{"formula": "Ti3HfCN3", "sg": "R3m", "case": "neutral N-on-C antisite, 32-atom cell, from the pure elements", "xc": "SevenNet-l3i5 (machine-learned potential)", "ΔEf [eV]": -1.7}
{"formula": "BiSb3Se3Te3", "sg": "Cm", "case": "neutral Se vacancy (site 2 of 3), 30-atom cell, from the pure elements", "xc": "PBE+D3(BJ)", "ΔEf [eV]": 1.7}
{"formula": "HfZrO3S", "sg": "Pmm2", "case": "neutral S vacancy, 24-atom cell, from the pure elements", "xc": "MACE-MPA-0 (machine-learned potential)", "ΔEf [eV]": 3.3}
{"formula": "In1 O7 Sc1 Si2", "sg": "C2, No. 5", "case": "neutral interstitial indium, 33-atom cell, μi = μi(pure element)", "xc": "DFT (PBEsol)", "ΔEf [eV]": 4.3}
{"formula": "wurtzite cadmium(II) oxide", "case": "neutral interstitial cadmium, 36-atom cell, Cd-rich growth conditions", "xc": "PBE+D3", "remark": "doubtful: it includes the strain energy of another functional's geometry", "ΔEf [eV]": 1.7}
{"formula": "Al9 Nb3 Ti4", "sg": "P4/mmm, No. 123", "case": "neutral antisite titanium on the aluminum sublattice (next to 8 Al and 4 Ti), 32-atom cell, μi = μi(pure element)", "xc": "DFT (PBEsol)", "ΔEf [eV]": -0.8}
{"formula": "NiAs2", "sg": "P-1", "case": "neutral Ni vacancy, 30-atom cell, Ni-rich", "xc": "PET-OMat-S (machine-learned potential)", "ΔEf [eV]": 1.2}
{"formula": "ordered Ge₁.₅Si₁.₅N₄", "sg": "P6̄, No. 174", "case": "neutral germanium vacancy, 28-atom cell, μi = μi(pure element)", "xc": "PET-OMat-S (machine-learned potential)", "ΔEf [eV]": 8.8}
{"formula": "Hf3 S1 Se5", "sg": "P3m1, No. 156", "case": "neutral hafnium vacancy (site 3 of 3), 63-atom cell, μi = μi(pure element)", "xc": "PET-OMat-S+D3(BJ) (machine-learned potential)", "ΔEf [eV]": 7.0}
{"formula": "Au2 Se4 Sr1", "sg": "I4₁/a, No. 88", "case": "neutral hydrogen interstitial defect, 28-atom cell, μi = μi(pure element)", "xc": "PBE+D3(BJ)", "remark": "doubtful: it includes the strain energy of another functional's geometry", "ΔEf [eV]": 0.7}
{"formula": "Al2 Ru1", "sg": "I4/mmm, No. 139", "case": "neutral antisite ruthenium on the aluminum sublattice, 27-atom cell, Al-rich growth conditions", "xc": "WC", "remark": "doubtful: it includes the strain energy of another functional's geometry", "ΔEf [eV]": 3.8}
{"formula": "Mo1 S6 Se2 W3", "sg": "Cm, No. 8", "case": "neutral antisite sulfur on the selenium sublattice (next to 3 W), 36-atom cell, μi = μi(pure element)", "xc": "PBE+D3(BJ)", "ΔEf [eV]": -0.6}